Computed values

Crystal & Symmetry & Case & Theory & Lattice constant a [Å] & Lattice constant b [Å] & Lattice constant c [Å] & Density [g/cm³] & Mean distance to the nearest neighbour [Å] & Shortest distance from As to its first shell of neighbours [Å] \\
\hline
InAl2As3 & Imm2 & -1% uniaxial strain along [001] & GGA-PBEsol & 4.122 & 12.36 & 5.754 & 4.458 & 2.479 & 2.451 \\